Compound & Space group & Method & Remark & Highest-frequency Γ mode without LO–TO splitting [1/cm] \\
\hline
scandium orthoniobate (ScNbO4) & No. 119 & MACE-MPA-0 (machine-learned potential) & without LO-TO splitting & 586 \\
HfGaP2F & No. 187 & PET-MAD-S 1.6 (machine-learned potential) & without LO-TO splitting & 424 \\